Calculated properties

[r2SCAN] V_O with added S near the a-HfO₂/a-In₃GaZn₂O₈ interface, d_int = 0.1 Å (in a-HfO₂, from interface #1) (remark: one site in one model; a metastable level in HSE06; the glass itself may hold the carrier; the defect moves or rebonds away from this site; includes a wider rearrangement of the stack; its depth differs with its charge; the same calculation in HSE06 missed its lab check): transition level above valence band of amorphous In3GaZn2O8 (+4/+3) = 1.08 eV